crystal & case & method & remark & result \\
\hline
the gas-phase dissociation GeH3(SH) → GeH3 + SH & - & B2GP-PLYP-D3(BJ)//ωB97X-D3(BJ) & not checked against measurements & bond dissociation energy (BDE) at 0 K 3.28 eV \\
gaseous SbH2 & name: antimony dihydride & binary-encounter-Bethe (BEB) theory on Hartree-Fock orbitals with an ωB97M-V threshold & not checked against measurements & 70 eV total electron ionisation (EI) cross-section 5.76 Å²; 100 eV total electron ionisation (EI) cross-section 5.16 Å²; 200 eV total electron ionisation (EI) cross-section 3.65 Å²; 500 eV total electron ionisation (EI) cross-section 1.96 Å²; 1000 eV total electron ionisation (EI) cross-section 1.14 Å² \\